First-principles data

compound; system; functional; remark; vacuum level at the polarization's positive face minus that at its negative face [eV]
vacuum-separated HfO2 (101) slab containing 8 cation planes and constructed from the non-centrosymmetric orthorhombic structure (space group Pca2_1); polar axis c, with 2 × (F⁻ added on the positive face and O replaced by F on the negative face) per 36 Å² cell; PBEsol on r²SCAN+rVV10 geometries; "not checked against measurements; it may have no barrier to the lower form; only metastable"; 0.50